First-principles data

Calculations on the band of the rock of CH3 bonded to Si (the highest in wavenumber of 3 such; 3 modes per cell) at the reacting site before the step O-SiMe3* + ZrCp(NMe2)3 → O-Zr(C5H5)(NMe2)2* + SiMe3(NMe2) (earlier: SiMe3(NMe2) binds at O-H and loses NMe2 as HNMe2) on SiO2(101) (α-cristobalite, 4.9 single silanols/nm²) (1.6 nm² supercell) with DFT (PBEsol) (remark: such values missed their lab check in r2SCAN+rVV10) yield a harmonic freq. (intensity-weighted avg.) of 831 cm⁻¹.